DFT results

Calculations on a Hf atom (in C6H18HfN3; bonded to 3 N, and to 2 O of the surface) of reacted Hf(NMe2)4 (split into C6H18HfN3 (on Hf and O) and C2H7N (with H from the slab, with no bond to the surface)) on hydroxylated (-111) face of monoclinic-phase HfO<sub>2</sub> bearing 2.3 terminal and 2.3 bridging OH groups per square nanometer (adsorbed at a surface density of 0.76 × 10¹⁴ per cm²) with HSE06 ΔSCF on r2SCAN+rVV10 geometries (remark: its lab check passed, but had no case like this; its calibration, in a metal, may not carry over; other products may be lower; less sure for a transition metal in a compound) yield a Hf 4f7/2 BE (vs. E<sub>vac</sub> of the adsorbate-free surface, one-point calibration to experiment) of 20.57 eV. With HSE06 ΔSCF on r2SCAN+rVV10 geometries, we obtain for a Hf atom (in C10H18HfNO; bonded to O, N and 5 C, and to O of the surface) of the adsorbed product of the step O-Hf(C5H5)(NMe2)2* + iPrOH → O-Hf(C5H5)(NMe2)(OiPr)* + HNMe2 (earlier: HfCp(NMe2)3 binds at O-H and loses NMe2 as HNMe2) on α-cristobalite SiO<sub>2</sub>(101) surface with 4.9 single silanol groups per nm² (adsorbed at a surface density of 0.61 × 10¹⁴ per cm²) (remark: its lab check passed, but had no case like this; its calibration, in a metal, may not carry over; the product may have lower forms; less sure for a transition metal in a compound) a Hf 4f7/2 BE (vs. E<sub>vac</sub> of the adsorbate-free surface, one-point calibration to experiment) of 21.44 eV. With PBEsol ΔSCF on r2SCAN+rVV10 geometries, we obtain for a Hf atom (in C8H23HfN4; bonded to 4 N) of reacted Hf(NMe2)4 (split into C8H23HfN4 (on W) and H (on W)) on pristine W(110) (adsorbed at a surface density of 0.88 × 10¹⁴ per cm²) (remark: its lab check passed, but had no case like this; its calibration, in a metal, may not carry over; other products may be lower; less sure for a transition metal in a compound) a Hf 4f7/2 core-level binding energy (CLBE, Fermi-level reference, aligned to one measured peak) of 14.94 eV. With r2SCAN ΔSCF on r2SCAN+rVV10 geometries, we obtain for a Hf atom (in Cl3Hf; bonded to 3 Cl, and to Si of the surface) of the adsorbed product of the step Si-H* + HfCl4 → Si-HfCl3* + HCl on hydrogen-terminated silicon (111) with one hydrogen atom on each outermost silicon atom (adsorbed at a surface density of 0.87 × 10¹⁴ per cm²) (remark: its lab check passed, but had no case like this; its calibration, in a metal, may not carry over; the product may have lower forms; less sure, as electrons probably drifted into a level that the hole pulls down; less sure for a transition metal in a compound) a Hf 4f7/2 BE (vs. E<sub>vac</sub> of the adsorbate-free surface, one-point calibration to experiment) of 21.78 eV. With PBEsol ΔSCF on r2SCAN+rVV10 geometries, we obtain for a Hf atom (bonded to 4 N, and to Ni of the surface) of intact adsorbed Hf(NMe2)4 on pristine NiAl(110) (adsorbed at a surface density of 1.08 × 10¹⁴ per cm²) (remark: its lab check passed, but had no case like this; its calibration, in a metal, may not carry over; less sure for a transition metal in a compound) a Hf 4f7/2 core-level binding energy (CLBE, Fermi-level reference, aligned to one measured peak) of 15.30 eV. Calculations on a Hf atom (in C11H24HfN3; bonded to 3 N and 5 C, and to O of the surface) of reacted HfCp(NMe2)3 (turned into C11H24HfN3 (with H from the slab, on O)) on hydroxylated (-111) surface of monoclinic ZrO<sub>2</sub> with 4.5 bridging OH groups per nm² (adsorbed at a surface density of 0.75 × 10¹⁴ per cm²) with HSE06 ΔSCF on r2SCAN+rVV10 geometries (remark: its lab check passed, but had no case like this; its calibration, in a metal, may not carry over; other products may be lower; less sure for a transition metal in a compound) yield a Hf 4f7/2 BE (vs. E<sub>vac</sub> of the adsorbate-free surface, one-point calibration to experiment) of 20.48 eV. With r2SCAN ΔSCF on r2SCAN+rVV10 geometries, we obtain for a Hf atom (in H6HfN3; bonded to 3 N, and to 3 N of the surface) of the adsorbed product of the step N-HfCl(NH2)2* + NH3 → N-Hf(NH2)3* + HCl (earlier: HfCl4 binds at N-H and loses Cl as HCl, then NH3 replaces the grafted group's Cl with NH2, releasing HCl (twice)) on (0001) surface of β-Si<sub>3</sub>N<sub>4</sub> with NH<sub>2</sub> and NH coverages of 6.0 and 6.0 nm⁻² (adsorbed at a surface density of 0.67 × 10¹⁴ per cm²) (remark: its lab check passed, but had no case like this; its calibration, in a metal, may not carry over; the product may have lower forms; less sure for a transition metal in a compound) a Hf 4f7/2 BE (vs. E<sub>vac</sub> of the adsorbate-free surface, one-point calibration to experiment) of 19.20 eV. Calculations on a Hf atom (bonded to 4 O, and to Mo of the surface) of intact adsorbed Hf(OMe)4 on bare Mo(110) (coverage 0.89 per nm²) with RPBE ΔSCF on r2SCAN+rVV10 geometries (remark: its lab check passed, but had no case like this; its calibration, in a metal, may not carry over; less sure for a transition metal in a compound) yield a Hf 4f7/2 core-level binding energy (CLBE, Fermi-level reference, aligned to one measured peak) of 15.07 eV.